Calculated properties

According to PET-OMat-S (machine-learned potential), Sr4SSe3 (Cmmm) has a G$_{VRH}$ of 28.28 GPa, an aggregate Young's modulus Y (VRH) of 69.41 GPa, a Poisson's ratio from the Hill-averaged bulk and shear moduli of 0.227, an aggregate compressional wave velocity V$_{P}$ of 4.354 km s⁻¹, a polycrystalline transverse sound velocity of 2.587 km s⁻¹ and a θ$_{D}$^el of 273.2 K.